Computed values

Q: What does rev-vdW-DF2//PBE0-D3(BJ) give for the gas-phase reaction Ru(chd)(CO)3 → Ru(CO)3 + chd (chd: 1,3-cyclohexadiene) (remark: not checked against measurements)?
A: The ΔH_rxn at 298 K is 259.2 kJ mol⁻¹.

Q: What does ωB97M-V//ωB97X-D3(BJ) give for the gas-phase abstraction reaction of WO2Cl2 with CH3 to give WO2Cl and CH3Cl (remark: this method missed its lab check on transition metals' reaction enthalpies; strong spin-orbit coupling is left out)?
A: The heat of reaction ΔH at 298 K is 82.1 kJ mol⁻¹, the free enthalpy of reaction Δ_rG at 100 °C and 1 bar is 73.7 kJ mol⁻¹, the free enthalpy of reaction Δ_rG at 200 °C and 1 bar is 72.1 kJ mol⁻¹, the free enthalpy of reaction Δ_rG at 300 °C and 1 bar is 70.8 kJ mol⁻¹ and the free enthalpy of reaction Δ_rG at 400 °C and 1 bar is 69.7 kJ mol⁻¹.